Simulation summary

PET-OMat-S (machine-learned potential) gives Ir-site Mn in cubic NaBaIrH₆ in F4̄3m, cubic (site fraction 1/4) a substitution energy of 2.42 eV.
HISS gives tetragonal ordered Hf₀.₅Ti₀.₅FeIrGa in P4̄m2, tetragonal a computed widest gap near the Fermi level of 1.771 eV and a computed gap between filled and empty levels of 1.771 eV.
DFT (r2SCAN) gives trigonal NiSnSb₂ (112̄0) in P3m1, trigonal (8.2 Å thick) a density of states within about 0.2 eV of the Fermi level of 0.416 states/eV per atom.
rVV10 predicts that monoclinic B₂S₂O₉ in C2, monoclinic has a volume of 10.8 Å³/atom.
HSE06+D3(BJ) predicts that Cd substituting for Ag in AgSe2O5 in P-1 (1 in 4) has a substitution energy of -3.38 eV.
DD-PBE0 predicts that Ga-site Pt in tetragonal Ga₂Se₂Te in I4₁md, tetragonal (site fraction 1/16) has a computed widest gap near the Fermi level of 1.300 eV, a computed gap between filled and empty levels of 1.300 eV, a net spin moment of the cell of 1 μB and a largest spin moment on one atom of 0.346 μB.
DFT (r2SCAN) gives Ge-site Al (site 1 of 3) in orthorhombic Sc₂Pt₃IrGe₄ in C222, orthorhombic (site fraction 1/12) a lattice constant a of 5.629 Å, a lattice constant b of 5.636 Å, a lattice constant c of 10.87 Å, a mean distance from the doped site to its 8 nearest neighbours of 2.663 Å and a change in volume per atom of -0.365 %.
DFT (r2SCAN) gives a neutral Ti-on-Nb antisite in Zr2Ti3NbN6 in P3m1 (48-atom cell, from the pure elements) a defect formation energy of -1.63 eV.
optB86b-vdW predicts that tetragonal Ta₃Mo (100) in I4/mmm, tetragonal (11.5 Å thick) has a density of states within about 0.2 eV of the Fermi level of 1.110 states/eV per atom.
r²SCAN+D3(BJ) predicts that triclinic ZnAs₂F₁₂ in P1̄, triclinic has an energy of formation of -2.34 eV/atom.
HISS gives tetragonal Sr₃Nb₂O₇ in I4/mmm, tetragonal a density of states within about 0.4 eV of the Fermi level of 0.191 states/eV per atom.
PET-MAD-S 1.6 (machine-learned potential) predicts that the (100) surface of YScGa in Pnma (7.6 Å film) has a surface energy of 1.43 J/m2.
HISS predicts that trigonal PtAg₂ (101̄1) in P3̄m1, trigonal (6.9 Å thick) (remark: doubtful: it includes the strain energy of another functional's geometry) has a surface energy of 1.35 J/m2.
DFT (r2SCAN) gives CdSiSbAs in I212121 a hole mass (harmonic mean over directions) of 0.108 m_e, a shear modulus (Hill average) of 28.97 GPa, a Young's modulus (Hill average) of 74.54 GPa, a Poisson's ratio (Hill average) of 0.287, a longitudinal speed of sound in a polycrystal of 4.330 km/s and a transverse speed of sound in a polycrystal of 2.368 km/s.
hybrid DFT (HSE06) gives the (101) surface of La5Zn4Al in P4/mmm (10.9 Å film) a density of states within about 0.2 eV of the Fermi level of 0.706 states/eV per atom.
HSEsol+SOC predicts that a (112̄0)-oriented slab of radium oxide (~12 Å thick, outermost Ra replaced by Sr) has an electron affinity of 0.69 eV.
BEEF-vdW gives a neutral Si-site vacancy (site 6 of 6) in monoclinic SnSi₆ in C2/m, monoclinic (supercell size: 42 atoms, chemical potential limit: Sn-rich) (remark: doubtful: it includes the strain energy of another functional's geometry) a defect formation energy of 1.79 eV.
hybrid DFT (HSE06) predicts that orthorhombic CaScHf₂N₄ (110) in Imma, orthorhombic (4.6 Å thick) (remark: doubtful: it includes the strain energy of another functional's geometry) has a surface energy of 1.27 J/m2.
PET-MAD-S 1.6 (machine-learned potential) predicts that rhombohedral ScCu₃Ag₂ in R3m, rhombohedral has a shear modulus (Hill average) of 41.52 GPa, a Young's modulus (Hill average) of 108.3 GPa, a highest zone-centre vibration of the computed cell of 297.7 cm⁻¹, a Poisson's ratio (Hill average) of 0.304, a longitudinal speed of sound in a polycrystal of 4.221 km/s and a transverse speed of sound in a polycrystal of 2.238 km/s.
r²SCAN+rVV10 gives a neutral Ir-site vacancy in tetragonal TaRu₃IrCo₃ in P4̄m2, tetragonal (32-atom host supercell, chemical potentials taken from the elemental phases) a defect formation energy of 2.81 eV.
DFT-PBEsol gives Te substituting for P in Al2PBi in I-42d (1 in 8) a substitution energy of 1.10 eV.
DFT-PBEsol gives Te substituting for Br in Cs2GeCl5Br in I4mm (1 in 4) a net spin moment of the cell of 1 μB and a largest spin moment on one atom of 0.460 μB.
PET-OMAD-S (machine-learned potential) predicts that orthorhombic Rh₂Si (100) in Pnma, orthorhombic (8.0 Å thick) has a surface energy of 2.49 J/m2.
DFT (r2SCAN) gives a neutral H-site vacancy (site 2 of 2) in triclinic K₃H₂GeNO₃ in P1̄, triclinic (40-atom host supercell, chemical potentials taken from the elemental phases) a defect formation energy of 2.42 eV.